Computed values

[DD-r2SCAN] α-quartz SiO2 (space group P3221), Sn on Si's site next to interstitial O, in its lowest form at each charge (remark: not checked against measurements): relaxation volume (charge +2, Fermi level at the valence band top) = 18.0 Å³, relaxation volume (charge +2, Fermi level at the conduction band bottom) = 59.4 Å³
[DLPNO-CCSD(T)/CBS//B3LYP-D4 plus ωB97M-V/SMD solvation] the aqueous cleavage of the Si-C bond of Si(OH)3-CH3 (a cluster model of a low-k organosilicate) by OH⁻, no further explicit waters, etchant at 1 mol/L, associative path (remark: this method missed its lab check; with so few waters the separated reactants lie too high, so the etchant seems too reactive): Gibbs energy of the reactant complex relative to the separated reactants (25 °C) = -44.1 kJ/mol, Gibbs energy of the first transition state relative to the separated reactants (Si-O forms, 25 °C) = 15.9 kJ/mol, Gibbs energy of the intermediate relative to the separated reactants (adduct, 25 °C) = -11.3 kJ/mol, Gibbs energy of the second transition state relative to the separated reactants (Si-C breaks and H transfer, 25 °C) = 70.1 kJ/mol, Gibbs energy of the product complex relative to the separated reactants (25 °C) = -130.5 kJ/mol
[RPBE at r2SCAN's lattice] zinc-blende GaAs (space group F-43m), B on Ga's site next to Te on As's site, charge +1, C3v symmetry, local vibrational mode: the highest of 2, 2-fold degenerate: harmonic wavenumber (64-site cell, one k-point) = 546 cm-1
[DD-PBE0 on HSE06 geometries] baddeleyite-type HfO2, complex of a La substitutional on Hf and a Zr substitutional on Hf, charge 0, spin 1/2, about C1 symmetry, nucleus: Hf with 7 O at 2.00 to 2.29 Å, 2.1 Å from the atom with the most spin: net spin on the atom (in its Voronoi cell) = -0.012 electrons
[DFT (r2SCAN)] monoclinic ZrO2 (space group P21/c, No. 14), complex of a F substitutional on O and a Si substitutional on Zr, q = -1, 4-fold coordinated O site, host O–Zr bond lengths 2.15–2.27 Å: Bader charge of Zr (one atom 3.1 Å from the defect's centre) = 2.66 e, Bader charge of O (mean over 2 atoms 3.2 Å from the defect's centre) = -1.31 e, Bader charge of O (one atom 3.4 Å from the defect's centre) = -1.36 e, Bader charge of O (one atom 3.5 Å from the defect's centre) = -1.31 e, Bader charge of O (one atom 3.7 Å from the defect's centre) = -1.36 e, Bader charge of Zr (mean over 2 atoms 3.9 Å from the defect's centre) = 2.66 e
[PBEsol ΔSCF on r2SCAN+rVV10 geometries] bare Si(111), with adatoms and rest atoms (2×2), surface Si atom (bonded to 3 Si, and to Cl of the adsorbate; 1.2 Å below the adsorbate-free surface's top heavy atom) beside reacted ZrCl4 (split into Cl3Zr (on Si) and Cl (on Si)), coverage 0.65 per nm² (remark: its lab check passed, but had no case like this; the real surface's full reconstruction is left out; other products may be lower): core-level Si 2p3/2 binding energy (from the vacuum level of the adsorbate-free surface, calibrated to one measured line) = 105.04 eV, core-level Si 2p3/2 binding-energy shift (relative to the substrate's own line) = 0.82 eV
[RPBE] OsSi (space group Pm-3m, No. 221), complex of N at an interstitial site and a Si monovacancy (remark: not checked against measurements): formation energy relative to that of N's most stable site (extreme Os-rich limit, where a native defect costs no energy) = 0.00 eV, formation energy relative to that of N's most stable site (extreme Si-rich limit, where a native defect costs no energy) = 1.94 eV, formation energy relative to that of N's most stable site (chemical potentials midway between their two extremes) = 0.06 eV
[r2SCAN+rVV10 on rev-vdW-DF2 geometries] bare θ-TaN(0001), ending in Ta, ordered monolayer of the amine C8H19N (R-NH2 → RNH2*, R = octyl), 5.38 molecules per nm², 2 per cell (remark: not checked against measurements): work function of the uncoated surface = 5.24 eV